LiAuO₂ (No. 15) by SevenNet-0 (machine-learned potential) → volume 13.7 A^3/atom
CdZnGe₂O₆ (No. 146) by WC → conduction-band effective mass 0.19 m₀
PdNi₃Si₄ (No. 6), +2% isotropic strain within the (100) plane by DFT-PBEsol → density of states N(E) averaged over approximately EF ± 0.2 eV 0.336 states/eV per atom
Al4P3As (I-42m), +1% biaxial strain in the (001) plane by DFT-PBEsol → volume 21.2 A^3/atom
Ti2CS (P63/mmc) by revTPSS → computed bandgap energy 0.00 eV; vs observed: band gap = 0 eV (MAX phase, a metal, no gap)
B2 BeNi, -1.6% isotropic strain within the (001) plane by DFT-PBE → volume 8.9 A^3/atom
MgZnF4 (Cmmm), +3% shear strain between [010] and [001] by DFT (LDA) → computed minimum direct band gap 5.225 eV
lanarkite-type Pb₂MoO₅, +1% [010] uniaxial strain by DFT (LDA) → computed minimum direct band gap 2.587 eV
FeRuCo₂Ni₂ (No. 6), -1% [010] uniaxial strain by DFT-PBE → first-shell Fe bond distance (max.) 2.574 angstrom, average lateral strain 0.304 %
Na₆O₂BrI (No. 123) by MACE-MPA-0 (machine-learned potential) → volume 21.1 A^3/atom
GeO (No. 225) by MACE-MPA-0 (machine-learned potential) → polycrystalline longitudinal sound velocity 6.560 km/s, transverse sound velocity vt of the polycrystalline aggregate 2.640 km/s, Debye temperature from elastic wave velocities 372.1 K
Hf₃ZrS₈ (No. 38) by SCAN → conduction-band effective mass 0.48 m₀